- Y3PtZn3Si2, (10-10) film, about 12 Å thick (on the ordered crystal's own axes): HSE density of states within about 0.2 eV of the Fermi energy 0.350 states/eV per atom
- MgZn2HgSeTe3 in Pm, no. 6: HSE calculated energy gap 1.56 eV
- cesium potassium molybdenum fluoride (Cs2KMoF6) in Fm-3m, no. 225, neutral point defect V_Cs, periodic cell with 30 atoms: r²SCAN+rVV10 calculated maximum gap around the Fermi energy 4.130 eV, calculated E_LUMO − E_HOMO 0.000 eV
- cesium titanium selenide (CsTi5Se8) in C2/m, no. 12, point defect Bi_Se (site 3 of 4), site fraction 1/16: r²SCAN density of states within about 0.4 eV of the Fermi energy 0.616 states/eV per atom
- indium gallium phosphide (In2GaP3) in R3, no. 146, point defect Si_In (site 2 of 2), site fraction 1/16: SevenNet-0 (machine-learned potential) substitution energy -0.05 eV
- InSbTe2 in R3m, no. 160, point defect Se_Te (site 1 of 2), site fraction 1/14: r²SCAN substitution energy -0.26 eV
- magnesium mercury zinc sulfide (Mg2Hg2ZnS5) in Cm, no. 8: r²SCAN50 calculated maximum gap around the Fermi energy 4.758 eV, calculated E_LUMO − E_HOMO 4.758 eV
- 2H-NbSe2 in P63/mmc, Ga substituting for Nb, 1 in 8: rVV10 density of states within about 0.4 eV of the Fermi energy 0.536 states/eV per atom
- Sc4Au3In intermetallic in R-3m, no. 166, (11-20) facet, 9.6 Å thick layer: GGA-PBEsol density of states within about 0.2 eV of the Fermi energy 0.717 states/eV per atom
- TiP2O6F2 in P-3m1, no. 164: r²SCAN+D3(BJ) (remark: doubtful) harmonic average of the effective mass of holes over crystal directions 1.918 m_0
- L12 Pt3Sn: r²SCAN+SOC density of states within about 0.4 eV of the Fermi energy 0.332 states/eV per atom
- CoPt2Ni intermetallic in Pmm2, no. 25, (110) facet, 4.3 Å thick layer: HSEsol (remark: doubtful: the cells may be in different spin or electronic states, so their differences needn't come from the stated change) density of states within about 0.2 eV of the Fermi energy 0.296 states/eV per atom, spin polarisation near the Fermi level -3.35 %, largest on-site spin moment 2.442 Bohr magnetons